DFT results

compound & system & functional & remark & result \\
\hline
amorphous SiO$_{2}$ with 4.1 OH/nm² & reaction O-H* + CoCp2 → O-Co(C5H5)* + CpH (CoCp2 = bis(cyclopentadienyl)cobalt) at a full inhibitor layer of bis(dimethylamino)dimethylsilane (bound by SiMe2(NMe2)2 + H* → SiC4H12N* + C2H7N; 2.1 per nm²), less one molecule per cell,, 1.45 nm² surface unit cell, gas-phase pressure of 10 Pa & transition-state theory on optB88-vdW//r²SCAN+rVV10 & not checked against measurements; from a constrained structure, not a true saddle; one patch of a glass that a learned potential made; the reference layer relaxed to a lower form; the slab has a lower form; with estimated vibrations & lg(r$_{net}$ / s⁻¹) per site, competing pathways excluded, T = 150 °C -4.8; lg(r$_{net}$ / s⁻¹) per site, competing pathways excluded, T = 250 °C -4.1; lg(r$_{net}$ / s⁻¹) per site, competing pathways excluded, T = 350 °C -3.6 \\
low-density a-InGaZnO$_{4}$ (ρ = 5.24 g/cm³) & Ga atom (with a share of the trapped electrons; neighbours O at 1.86, 1.89 and 1.90 Å; nearest metal In at 2.64 Å; 4.2 Å from the defect) at interstitial H (charge -1; as a hydroxyl; nearest metals Zn at 2.5 Å, Ga at 2.5 Å, In at 2.6 Å, In at 2.7 Å and Zn at 3.0 Å) & HSE06 ΔSCF on r²SCAN geometries & not checked against measurements; a learned potential made the glass; metals trap two of the electrons, and in HSE06 such forms are almost never as stable as charge +1; includes a lasting rearrangement of the glass; without the cell's charged background, about 0.2 eV higher per unit of positive charge & core-electron binding energy shift ΔCEBE of Ga 2p from the Ga mean in the defect-free film -0.29 eV \\